DFT results

GaAu5Sr (I-4m2) was studied in DFT (r2SCAN), where its reflectance dip wavelength equals 660 nm and its reflectance at the local minimum of the reflection spectrum equals 64 %.

Within DFT (r2SCAN), Sn3Y2La3 (P63/mcm) is found to have a magnitude of the La spin magnetic moment with spin-orbit coupling of 0.21 μB, a magnitude of the Y spin magnetic moment with spin-orbit coupling of 0.24 μB and a total spin mag. moment incl. SO coupling of 2.55 μB per formula unit.

La8InGa2 (Immm) was studied in DFT (r2SCAN), where its magnitude of the Ga quadrupole coupling constant equals 15.0 MHz and its highest Ga NQR frequency equals 7.70 MHz.

Within r2SCAN+rVV10, ZrU2Rb3Se6 (C2/m) is found to have an average Rb Bader charge of 0.78 e, an average U Bader charge of 1.81 e, an average Zr Bader charge of 1.81 e and an average Se Bader charge of -1.29 e.